| crystal | space group | lab value | theory | calculated least direct gap with spin-orbit coupling [eV] |
|---|---|---|---|---|
| Co₂Sn₃Se₃ | R3̄ | - | r²SCAN | 0.65 |
| RbBiZnTe₃ | P2₁/m | - | r2SCAN+rVV10 | 1.03 |
| C₁₈H₁₅Cl₃PSb | P1̄ | - | r2SCAN+rVV10 | 3.10 |
| K₂TlYO₄ | P2/m | - | r²SCAN | 2.02 |
| AgBi₂InS₅ | Cmc2₁ | - | r²SCAN | 1.02 |
| Cs3Bi5Cu2S10 | Pnnm | - | r2SCAN+rVV10 | 0.33 |
| NaBaSbSe₃ | P2₁/c | - | r2SCAN+rVV10 | 1.79 |
| BaSnS2 | Pmn21 | BaSnS2 (monoclinic, P21/c): band gap 2.4 eV | r2SCAN+rVV10 | 1.03 |
| KHgTlTe | F-43m | - | r2SCAN+rVV10 | 0.92 |
| Sr2Ca2SbAsO | I4mm | - | r2SCAN+rVV10 | 1.17 |
| Li₂TlScCl₆ | R3̄ | - | r2SCAN+rVV10 | 4.06 |
| CsTl₂AgTe₂ | Pmc2₁ | - | r2SCAN+rVV10 | 0.94 |
| Nb₄OTe₉I₄ | C2/c | - | r2SCAN+rVV10 | 0.48 |
| HfGeS₃ | Pnma | - | r2SCAN+rVV10 | 1.28 |
| KPbInCl6 | P-31c | - | r2SCAN+rVV10 | 4.05 |
| Hg₂SiSe₄ | I4̄ | - | r2SCAN+rVV10 | 1.13 |
| BaAcBS₄ | P2₁/m | - | r²SCAN | 3.02 |
| SrLaTa₂O₃N₃ | P1 | - | r²SCAN | 1.39 |
| MgSnSe2 | R-3m | - | r²SCAN | 0.79 |
| Li2PbZrF8 | I-4 | - | r²SCAN | 5.47 |
| Nb₃SI₄Br₃ | P3m1 | - | r2SCAN+rVV10 | 0.83 |
| KBiCd₂F₈ | Pmmm | - | r²SCAN | 4.51 |
| Na₂Li₂SrBi₂ | R3̄m | - | r2SCAN+rVV10 | 0.34 |
| Na₂MgHfS₄ | P2/m | - | r²SCAN | 1.65 |
| VRhSn | F4̄3m | - | r²SCAN | 1.03 |
| K₄AuBr₃ | Cmmm | - | r2SCAN+rVV10 | 3.42 |
| Cs₃Sn₂I₂Br₅ | I4/mmm | - | r2SCAN+rVV10 | 0.84 |
| La₂MgSnO₆ | R3̄ | - | r²SCAN | 5.11 |
| LuTiO3I | C2/m | - | r2SCAN+rVV10 | 1.93 |
| half-Heusler ZrCoSb | F4̄3m | - | r²SCAN | 1.90 |
| orthorhombic silver tantalate | - | - | r²SCAN | 2.08 |
| NaTl2IrF6 | Fm-3m | - | r²SCAN | 1.77 |